r2SCAN gives PtLa in P63/mmc a heat of formation of -1.23 eV per atom. In experiments on PtLa (Cmcm), the formation enthalpy is -199 kJ/mol (298 K, high temperature calorimetry).
PET-OMat-S (machine-learned potential) predicts that InMn2WB4 in Pmmm has a heat of formation of -0.20 eV per atom.
PBEsol predicts that Al3S4 in C2/m has a heat of formation of -0.96 eV per atom.
r2SCAN predicts that CdTiPt6 in P4/mmm has a heat of formation of -0.64 eV per atom.
PBEsol gives SnGaAgSe4 in Imma a heat of formation of -0.34 eV per atom.
PBEsol gives SnCdK2 in Cmcm a heat of formation of -0.21 eV per atom.
r2SCAN gives Cr2V5Mn in I4/mmm (remark: doubtful: a missing or small moment may come from starting with too little spin, or none) a heat of formation of -0.01 eV per atom.
RPA@r2SCAN gives GaSc3O in Pmmm a heat of formation of -1.49 eV per atom.
PET-OMat-S (machine-learned potential) gives ordered NaAl0.5Ga0.5Te2 in Pc a heat of formation of -0.65 eV per atom.
SevenNet-l3i5 (machine-learned potential) predicts that PtV3 in Pm-3m has a heat of formation of -0.29 eV per atom.
PBEsol gives AuAg3La2 in Pmm2 a heat of formation of -0.41 eV per atom.
PBEsol predicts that TiTa2NiAl8 in Fmmm (Fmmm order with 100% unlike pairs) has a heat of formation of -0.27 eV per atom.